Computed values

r2SCAN+rVV10 predicts that a slab of hexagonal wurtzite AlN(0001) in contact on both sides with the (0001) surface of short-circuited ruthenium electrodes (8 cation planes thick, hcp Ru strained to fit the film, abrupt single-domain model, with 1/3 H added for each outermost cation at its top interface, at the bottom electrode) (remark: this method missed its lab check; sensitive to the k-mesh; includes any change in the interface's bonding) has a change in the electron barrier on polarization switching (pointing away from the electrode minus toward it) of -0.21 eV and an effective screening length of -0.007 Å.
rev-vdW-DF2 predicts that RuCp2 adsorbed on bare WC(0001), ending in W (adsorbed without dissociation, 1.14/nm²) (remark: the same calculation in r2SCAN+rVV10 missed its lab check; partly dissociated, with a bond stretched by over 18%) has an adsorption energy (negative if bound) of -3.28 eV.
DFT (r2SCAN) gives vacancy-mediated Ru diffusion in trimolybdenum silicide (Pm-3n) (at a Mo lattice site with a paired Mo vacancy, rich limits bounded by the pure elements or by spontaneously forming vacancies, no competing compounds included) (remark: this method missed its lab check; an upper bound; diffusion in real samples may be far faster) an activation energy of diffusion with equilibrium vacancies (Mo-rich) of 4.82 eV and an activation energy of diffusion with equilibrium vacancies (Si-rich) of 4.38 eV.
DFT (r2SCAN) gives a Zn atom (bonded to 4 O; 2.50 Å from the defect) at an O vacancy holding two H (charge +2; as one H on metal and a hydroxyl; the missing O was bonded to 1 In and 2 Zn; nearest metals Zn at 1.9 Å, Zn at 2.0 Å, In at 2.1 Å, In at 3.3 Å and Ga at 3.4 Å) in amorphous In-Ga-Zn-O (In:Ga:Zn = 3:1:2) (remark: such values missed their lab check; a learned potential made the glass) a quadrupole coupling C_Q of ⁶⁷Zn of 18.5 MHz and a field-gradient asymmetry η of 0.86.